Q: What does r²SCAN give for Na2 O7 Ru2 (space group Ima2)?
A: The shear modulus is 70 GPa and the Young's modulus is 178 GPa.

Task: estimate the r²SCAN result for Ir1 Sn3 Y5 (space group P63/mcm).
Answer: shear modulus 38 GPa and Young's modulus 96 GPa

Q: What does r²SCAN give for ZrTiN2 (space group R-3m)?
A: The shear modulus is 167 GPa and the Young's modulus is 415 GPa.

Q: What does r²SCAN give for ordered In0.5Ga0.5N (space group P-4m2)?
A: The shear modulus is 76 GPa and the Young's modulus is 198 GPa.